With r²SCAN, we obtain for V_{Ga}⁰ in AgGaGeSe₄ (space group I4̄, No. 82) (vs. pure elements, 56 atoms/cell) an E_f of 3.62 eV.
Calculations on a neutral B interstitial in PdCuSn4 (space group Fmmm) (24-atom cell, from the pure elements) with r²SCAN+D3(BJ)-ATM (remark: doubtful) yield an E_f of 2.42 eV.
Calculations on Zn_{Ga}⁰ (10-fold site) in Zn₇Ga₃ (space group P1̄, No. 2) (gallium-rich, 30 atoms/cell) with HSE (remark: doubtful: it includes the strain energy of another functional's geometry) yield an E_f of -0.20 eV.
With r²SCAN, we obtain for V_{Ta}⁰ in TaNbC (space group P3m1, No. 156) (vs. pure elements, 27 atoms/cell) an E_f of 5.08 eV.
Calculations on N_{Al}⁰ in AlBN₂ (space group P3m1, No. 156) (vs. pure elements, 36 atoms/cell) with r²SCAN yield an E_f of 7.40 eV.
Calculations on V_{Sc}⁰ (site 3 of 3) in Sc₆InAlN₈ (space group P4̄2m, No. 111) (vs. pure elements, 32 atoms/cell) with PET-OMat-S+D3(BJ) (machine-learned potential) yield an E_f of 10.18 eV.
Calculations on V_{Mg}⁰ (site 2 of 3) in Mg₅Ni₃O₈ (space group R3̄m, No. 166) (vs. pure elements, 32 atoms/cell) with vdW-DF-C09 (remark: doubtful: it includes the strain energy of another functional's geometry) yield an E_f of 6.47 eV.
With r²SCAN, we obtain for Ba_{Y}⁰ in BaYZn₂Ge₂ (space group P6₃/mmc, No. 194) (vs. pure elements, 36 atoms/cell) an E_f of 1.27 eV.